DFT results

According to r2SCAN, Co5Sc2B4 (space group Fmmm) has a volume of 10.3 Å³/atom.
Experiment gives NiO2H (phase not stated) a formation enthalpy of -391.2 kJ/mol (298 K). At the r²SCANh level, NiO2H (space group Cm) shows a formation energy of -1.12 eV atom⁻¹.
According to r2SCAN, Sc5Si4 (space group Pnma) has a shear modulus of 58 GPa and a modulus of elasticity in tension of 143 GPa.
At the r²SCAN+rVV10 level, LaBi5O9 (space group Cm) shows a volume of 16.5 Å³/atom.
According to HSE06, ZnCs2Se2 (space group Ibam) has a net magnetic moment μ of 0.00 μ_B/atom.
At the HSE06 level, Ba8TiW16O51(TeO3)7 (space group Cm) shows a theoretical Eg of 4.13 eV.
At the r2SCAN level, HfWO4 (space group Cmmm) shows a volume of 12.0 Å³/atom.
At the the study of doping limits (r²SCAN+rVV10, against HSE06's band edges) level, Zn5Se4S (space group R3m) shows an n-type dopability limit below the conduction-band minimum (CBM) of 0.01 eV and a p-type doping limit above the VBM of -0.53 eV.
According to the study of a defect (r²SCAN, against HSE06's band edges), Cr incorporated on the Sn sublattice (Cr_Sn) in SnS2 (space group Fd-3m) has a defect formation energy at mid-gap under the most favorable growth conditions of 0.60 eV.
At the RPBE level, the (118) surface plane of PbIn6Pt2Ce (space group I4/mmm) shows a workfunction of 3.74 eV.
At the r²SCAN+rVV10 level, SnGa2I8 (space group C2/m) (spin-paired calculation) shows a volume of 41.9 Å³/atom.
According to rev-vdW-DF2, ScHI2 (space group P63/mmc) has a density of 5.29 g/cm³ and an E_compound − E_competing phases of 10 meV atom⁻¹.
Measurements on TiBr4 (P21/c) find a formation enthalpy of -618 kJ/mol (SnBr4 type). At the r²SCAN+rVV10 level, TiBr4 (space group P21/c) shows a formation energy of -1.33 eV atom⁻¹.
According to r2SCAN, La5B4N9 (space group Pbcm) has a shear modulus of 68 GPa and a modulus of elasticity in tension of 173 GPa.
According to r2SCAN, the (11-1) surface plane of Cu4ScAl3S8O32 (space group C2/m) has a specific surface energy of 0.43 J/m^2.
At the r²SCAN+rVV10 level, the (0001) surface plane of GeSb2S4 (space group R-3m) shows an E_vac − E_VBM of 5.74 eV.